Compound	Symmetry	Theory	Result
Hf3Zr2Sn	Cmmm	r²SCAN	orbital-resolved DOS at EF for Hf 5d (eV⁻¹ per Hf atom) 0.67; orbital-resolved DOS at EF for Zr 4d (eV⁻¹ per Zr atom) 0.64; orbital-resolved DOS at EF for Sn 5s (eV⁻¹ per Sn atom) 0.012; orbital-resolved DOS at EF for Sn 5p (eV⁻¹ per Sn atom) 0.21
CaHf3N4	#194	r²SCAN	orbital-resolved DOS at EF for Ca 3d (eV⁻¹ per Ca atom) 0.16; orbital-resolved DOS at EF for Hf 5d (eV⁻¹ per Hf atom) 0.34; orbital-resolved DOS at EF for N 2p (eV⁻¹ per N atom) 0.066
ordered W5Ge0.5Si2.5	#97	r²SCAN	orbital-resolved DOS at EF for W 5d (eV⁻¹ per W atom) 0.63; orbital-resolved DOS at EF for Ge 4s (eV⁻¹ per Ge atom) 0.009; orbital-resolved DOS at EF for Ge 4p (eV⁻¹ per Ge atom) 0.055; orbital-resolved DOS at EF for Si 3p (eV⁻¹ per Si atom) 0.066
RuI2Cl	#38	r2SCAN+rVV10	orbital-resolved DOS at EF for Ru 4d (eV⁻¹ per Ru atom) 0.24; orbital-resolved DOS at EF for I 5p (eV⁻¹ per I atom) 0.080; orbital-resolved DOS at EF for Cl 3p (eV⁻¹ per Cl atom) 0.046
BaMgPd	P4/nmm	r²SCAN	orbital-resolved DOS at EF for Ba 5d (eV⁻¹ per Ba atom) 0.40; orbital-resolved DOS at EF for Pd 4d (eV⁻¹ per Pd atom) 0.067
LuNi2 Laves phase	Fd-3m	r²SCAN	orbital-resolved DOS at EF for Lu 5d (eV⁻¹ per Lu atom) 0.34; orbital-resolved DOS at EF for Lu 4f (eV⁻¹ per Lu atom) 0.004; orbital-resolved DOS at EF for Ni 3d (eV⁻¹ per Ni atom) 0.49
BaSrMgAl	#216	r²SCAN	orbital-resolved DOS at EF for Ba 5d (eV⁻¹ per Ba atom) 0.79; orbital-resolved DOS at EF for Sr 4d (eV⁻¹ per Sr atom) 0.67; orbital-resolved DOS at EF for Al 3p (eV⁻¹ per Al atom) 1.76
LaSbTe	#129	r2SCAN+rVV10	orbital-resolved DOS at EF for La 5d (eV⁻¹ per La atom) 0.051; orbital-resolved DOS at EF for La 4f (eV⁻¹ per La atom) 0.035; orbital-resolved DOS at EF for Sb 5s (eV⁻¹ per Sb atom) 0.034; orbital-resolved DOS at EF for Sb 5p (eV⁻¹ per Sb atom) 0.27; orbital-resolved DOS at EF for Te 5s (eV⁻¹ per Te atom) 0.005; orbital-resolved DOS at EF for Te 5p (eV⁻¹ per Te atom) 0.26
Sc2HfCo9	#166	r²SCAN	orbital-resolved DOS at EF for Sc 3d (eV⁻¹ per Sc atom) 0.46; orbital-resolved DOS at EF for Hf 5d (eV⁻¹ per Hf atom) 0.73; orbital-resolved DOS at EF for Co 3d (eV⁻¹ per Co atom) 1.20
CaYNi4In2	#25	r²SCAN	orbital-resolved DOS at EF for Ca 3d (eV⁻¹ per Ca atom) 0.28; orbital-resolved DOS at EF for Y 4d (eV⁻¹ per Y atom) 0.56; orbital-resolved DOS at EF for Ni 3d (eV⁻¹ per Ni atom) 0.82; orbital-resolved DOS at EF for In 5s (eV⁻¹ per In atom) 0.046; orbital-resolved DOS at EF for In 5p (eV⁻¹ per In atom) 0.39
Cu2Zn6Al	#12	r²SCAN	orbital-resolved DOS at EF for Cu 3d (eV⁻¹ per Cu atom) 0.088; orbital-resolved DOS at EF for Zn 3d (eV⁻¹ per Zn atom) 0.009; orbital-resolved DOS at EF for Al 3p (eV⁻¹ per Al atom) 0.27
CrRh2Ir5	I4/mmm	r²SCAN	orbital-resolved DOS at EF for Cr 3d (eV⁻¹ per Cr atom) 0.71; orbital-resolved DOS at EF for Rh 4d (eV⁻¹ per Rh atom) 1.04; orbital-resolved DOS at EF for Ir 5d (eV⁻¹ per Ir atom) 0.79
La3Si2	#71	r²SCAN	orbital-resolved DOS at EF for La 5d (eV⁻¹ per La atom) 0.91; orbital-resolved DOS at EF for La 4f (eV⁻¹ per La atom) 0.090; orbital-resolved DOS at EF for Si 3p (eV⁻¹ per Si atom) 0.14
Pd12ZnBi3	#123	r²SCAN	orbital-resolved DOS at EF for Pd 4d (eV⁻¹ per Pd atom) 0.19; orbital-resolved DOS at EF for Zn 3d (eV⁻¹ per Zn atom) 0.003; orbital-resolved DOS at EF for Bi 6s (eV⁻¹ per Bi atom) 0.025; orbital-resolved DOS at EF for Bi 6p (eV⁻¹ per Bi atom) 0.36
Ca3Mg9Ag2	#71	r²SCAN	orbital-resolved DOS at EF for Ca 3d (eV⁻¹ per Ca atom) 0.77; orbital-resolved DOS at EF for Ag 4d (eV⁻¹ per Ag atom) 0.027
V4ZnInC2	P-6m2	r²SCAN	orbital-resolved DOS at EF for V 3d (eV⁻¹ per V atom) 0.83; orbital-resolved DOS at EF for Zn 3d (eV⁻¹ per Zn atom) 0.018; orbital-resolved DOS at EF for In 5s (eV⁻¹ per In atom) 0.008; orbital-resolved DOS at EF for In 5p (eV⁻¹ per In atom) 0.12; orbital-resolved DOS at EF for C 2p (eV⁻¹ per C atom) 0.033
Pd7Ag4Au	P-1	r²SCAN	orbital-resolved DOS at EF for Pd 4d (eV⁻¹ per Pd atom) 0.92; orbital-resolved DOS at EF for Ag 4d (eV⁻¹ per Ag atom) 0.059; orbital-resolved DOS at EF for Au 5d (eV⁻¹ per Au atom) 0.22
LaY2Ni	#63	r²SCAN	orbital-resolved DOS at EF for La 5d (eV⁻¹ per La atom) 0.95; orbital-resolved DOS at EF for La 4f (eV⁻¹ per La atom) 0.099; orbital-resolved DOS at EF for Y 4d (eV⁻¹ per Y atom) 0.92; orbital-resolved DOS at EF for Ni 3d (eV⁻¹ per Ni atom) 0.28
PdPt2Ga2	#12	r²SCAN	orbital-resolved DOS at EF for Pd 4d (eV⁻¹ per Pd atom) 0.13; orbital-resolved DOS at EF for Pt 5d (eV⁻¹ per Pt atom) 0.18; orbital-resolved DOS at EF for Ga 4s (eV⁻¹ per Ga atom) 0.067; orbital-resolved DOS at EF for Ga 4p (eV⁻¹ per Ga atom) 0.22
V2Ni3Ru	Cmmm	r²SCAN	orbital-resolved DOS at EF for V 3d (eV⁻¹ per V atom) 1.19; orbital-resolved DOS at EF for Ni 3d (eV⁻¹ per Ni atom) 0.69; orbital-resolved DOS at EF for Ru 4d (eV⁻¹ per Ru atom) 0.63
TiCoNi2	#139	r²SCAN	orbital-resolved DOS at EF for Ti 3d (eV⁻¹ per Ti atom) 0.38; orbital-resolved DOS at EF for Co 3d (eV⁻¹ per Co atom) 0.35; orbital-resolved DOS at EF for Ni 3d (eV⁻¹ per Ni atom) 0.24
SmPd3S4	#223	r²SCAN	orbital-resolved DOS at EF for Sm 5d (eV⁻¹ per Sm atom) 0.023; orbital-resolved DOS at EF for Pd 4d (eV⁻¹ per Pd atom) 0.53; orbital-resolved DOS at EF for S 3p (eV⁻¹ per S atom) 0.31
Sr2PdCu6Si	#166	r²SCAN	orbital-resolved DOS at EF for Sr 4d (eV⁻¹ per Sr atom) 0.41; orbital-resolved DOS at EF for Pd 4d (eV⁻¹ per Pd atom) 0.23; orbital-resolved DOS at EF for Cu 3d (eV⁻¹ per Cu atom) 0.093; orbital-resolved DOS at EF for Si 3p (eV⁻¹ per Si atom) 0.39
Sc7Cu2Se2	#44	r²SCAN	orbital-resolved DOS at EF for Sc 3d (eV⁻¹ per Sc atom) 0.92; orbital-resolved DOS at EF for Cu 3d (eV⁻¹ per Cu atom) 0.10; orbital-resolved DOS at EF for Se 4p (eV⁻¹ per Se atom) 0.032
Ti2SnS4	C2/m	r²SCAN	orbital-resolved DOS at EF for Ti 3d (eV⁻¹ per Ti atom) 1.16; orbital-resolved DOS at EF for Sn 5s (eV⁻¹ per Sn atom) 0.027; orbital-resolved DOS at EF for Sn 5p (eV⁻¹ per Sn atom) 0.36; orbital-resolved DOS at EF for S 3p (eV⁻¹ per S atom) 0.081
Cu2PdAsSe4	I-4	r²SCAN	orbital-resolved DOS at EF for Cu 3d (eV⁻¹ per Cu atom) 0.36; orbital-resolved DOS at EF for Pd 4d (eV⁻¹ per Pd atom) 1.02; orbital-resolved DOS at EF for As 4s (eV⁻¹ per As atom) 0.090; orbital-resolved DOS at EF for As 4p (eV⁻¹ per As atom) 0.13; orbital-resolved DOS at EF for Se 4p (eV⁻¹ per Se atom) 0.63
Sc4RhPd3	#123	r²SCAN	orbital-resolved DOS at EF for Sc 3d (eV⁻¹ per Sc atom) 0.57; orbital-resolved DOS at EF for Rh 4d (eV⁻¹ per Rh atom) 0.49; orbital-resolved DOS at EF for Pd 4d (eV⁻¹ per Pd atom) 0.19
Sc6HfZr5	#12	r²SCAN	orbital-resolved DOS at EF for Sc 3d (eV⁻¹ per Sc atom) 1.17; orbital-resolved DOS at EF for Hf 5d (eV⁻¹ per Hf atom) 1.45; orbital-resolved DOS at EF for Zr 4d (eV⁻¹ per Zr atom) 1.38
LaPd2AsP	#129	r²SCAN	orbital-resolved DOS at EF for La 5d (eV⁻¹ per La atom) 0.31; orbital-resolved DOS at EF for La 4f (eV⁻¹ per La atom) 0.080; orbital-resolved DOS at EF for Pd 4d (eV⁻¹ per Pd atom) 0.25; orbital-resolved DOS at EF for As 4s (eV⁻¹ per As atom) 0.029; orbital-resolved DOS at EF for As 4p (eV⁻¹ per As atom) 0.24; orbital-resolved DOS at EF for P 3p (eV⁻¹ per P atom) 0.36
ordered Ba0.5Sr0.5Ir	#38	r²SCAN	orbital-resolved DOS at EF for Ba 5d (eV⁻¹ per Ba atom) 0.27; orbital-resolved DOS at EF for Sr 4d (eV⁻¹ per Sr atom) 0.23; orbital-resolved DOS at EF for Ir 5d (eV⁻¹ per Ir atom) 0.42
Y2Mn4Cu3C3	#15	r²SCAN	orbital-resolved DOS at EF for Y 4d (eV⁻¹ per Y atom) 0.51; orbital-resolved DOS at EF for Mn 3d (eV⁻¹ per Mn atom) 0.81; orbital-resolved DOS at EF for Cu 3d (eV⁻¹ per Cu atom) 0.11; orbital-resolved DOS at EF for C 2p (eV⁻¹ per C atom) 0.17
YMgAgCd	F-43m	r²SCAN	orbital-resolved DOS at EF for Y 4d (eV⁻¹ per Y atom) 1.10; orbital-resolved DOS at EF for Ag 4d (eV⁻¹ per Ag atom) 0.053; orbital-resolved DOS at EF for Cd 4d (eV⁻¹ per Cd atom) 0.011